DFT results

| compound | space group | case | functional | remark | result |
|---|---|---|---|---|---|
| Au5In | P2/m | (110) surface, 5.7 Å film | r²SCAN+D3(BJ)+SOC | doubtful: it includes the strain energy of another functional's geometry | E_surf 1.05 J m⁻² |
| CrB-type SrGe | Cmcm | (001) surface, 10.3 Å film | DFT-PBEsol | - | work function Φ 3.05 eV |
| ordered Hf₀.₅Zr₀.₅WC₂ | C2/m, #12 | - | DFT-HSE06 | - | density of electronic states g(E) within roughly 0.2 eV on either side of the Fermi level 0.230 states/eV per atom |
| Ag₂CuSiS₄ | I-4, #82 | substitutional antimony on the copper site, sublattice concentration 1/4 | DFT-PBEsol | - | lattice parameter along the a axis 5.548 angstrom; c-axis lattice parameter 10.53 angstrom; mean dopant-site bond length (CN = 4) 2.605 angstrom; atomic volume change ΔΩ/Ω0 3.954 % |
| Hf₃NbCN₂ | Imm2, #44 | (010)-oriented surface, 6.8 Å thick | GAM | - | work function Φ 2.99 eV |
| Cs2NiBr5 | I4mm | (100) surface, 11.3 Å film | DFT-PBEsol | - | E_surf 0.12 J m⁻² |
| ditantalum silicide | I4/mcm, #140 | substitutional lead on the tantalum site, sublattice concentration 1/16 | PET-MAD-S 1.6 (machine-learned potential) | - | substitution energy E_sub 3.87 eV |
| Lu₂SnCl₂ | P-3m1, #164 | - | rev-vdW-DF2 | - | density of electronic states g(E) within roughly 0.2 eV on either side of the Fermi level 0.250 states/eV per atom |
| Rb2N3I | P4/mbm | (100) surface, 6.2 Å film | HISS | - | theoretical Eg^dir 5.286 eV |
| TiNbWAl | P4mm, #99 | (110)-oriented surface, 9.2 Å thick | rev-vdW-DF2 | - | theoretical Eg 0.00 eV |
| SrTiSi2O7 | Cmcm | In substituting for Ti, 1 in 4 | r²SCAN+rVV10 | doubtful | theoretical largest energy gap near the Fermi level 2.512 eV |
| La₆CSb₂ | Fm-3m, #225 | (111)-oriented surface, 5.8 Å thick | DFT-PBEsol | - | density of electronic states g(E) within roughly 0.2 eV on either side of the Fermi level 1.690 states/eV per atom |
| Sr₂ZnPAs | P2₁/m, #11 | (100)-oriented surface, 7.0 Å thick | r²SCAN+rVV10 | - | E_vac − E_VBM 3.24 eV |
| Sc₂IrAl | Fm-3m, #225 | substitutional yttrium on the scandium site, sublattice concentration 1/16 | TPSS | doubtful: it includes the strain energy of another functional's geometry | substitution energy E_sub 0.56 eV |
| Hf₆NbC₇ | R-3m, #166 | neutral oxygen interstitial, 42-atom supercell, referenced to the pure elements | DFT-PBEsol | - | defect formation enthalpy ΔHf 1.05 eV |
| Y3Pd8Cu | Cm | neutral Pd vacancy (site 2 of 4), 36-atom cell, from the pure elements | DFT-r2SCAN | - | defect formation enthalpy ΔHf 1.62 eV |